compound; symmetry; case; method; remark; result
PdNi3Si4; Pm; -0.75% biaxial strain in the (001) plane; WC; -; calculated bandgap energy 0.00 eV
AgCu2Al; R-3m; -; r2SCAN; -; DOS within ~0.2 eV of EF 0.265 states/eV per atom
ordered Ta0.5Nb0.5C; P-6m2; -; PBE; -; "DOS within ~0.2 eV of EF 0.390 states/eV per atom; average Fermi velocity 4.466 10⁵ m/s"
Rb4ZnHgCl8; Pm; on the lattice of Cs4ZnHgCl8; HSE06@PBE; -; calculated bandgap energy 4.44 eV
Ti2CN; R-3m; -1.6% uniaxial strain along [0001]; PBEsol; -; mean transverse strain ε_trans 0.382 %
HfMn6Ga6; P6/mmm; -; PBEsol; -; formation enthalpy -0.21 eV/atom
MgGeO2; P3m1; -; HSE06@PBE; -; calculated min. direct gap 2.854 eV
CaSn2ZnO4; I4mm; -; PBE+D3(BJ); -; formation enthalpy -1.62 eV/atom
TaZrSe3Te; P3m1; -; PBEsol; -; calculated bandgap energy 0.00 eV
ordered SnS1.25Se0.75; Cm; -4.5% biaxial strain in the (100) plane; PBEsol; -; "cell length a 12.90 Å; lattice parameter b 7.212 Å; unit cell dimension c 7.043 Å; density 5.234 g/cm^3; ⟨dNN⟩ 2.567 Å; shortest S–neighbor distance in the first coordination shell 2.536 Å"
boron nitride; -; free-standing 2D crystal, +0.8% biaxial strain in its plane; r2SCAN; without LO-TO splitting; maximum zone-center phonon frequency (no LO-TO splitting) 1318 cm^-1
FePtNi2; C2/m; -; MACE-MPA-0 (machine-learned potential); -; formation enthalpy -0.09 eV/atom